First-principles data

- monoclinic HfO2 in P21/c, Ca on Hf's site next to F on O's site, charge 0, spin 1/2, on the O site with 3 Hf at a mean 2.08 Å, about C1 symmetry, nucleus: Hf with 7 O at 1.98 to 2.30 Å, 2.12 Å from the atom with the most spin: HSE06 hybrid DFT (remark: this charge is never the stable one; the isotropic part lacks core polarization) isotropic component of the ¹⁷⁷Hf hyperfine tensor -23.6 MHz, axial part (A∥ − A_iso)/2 of the ¹⁷⁷Hf hyperfine tensor 1.78 MHz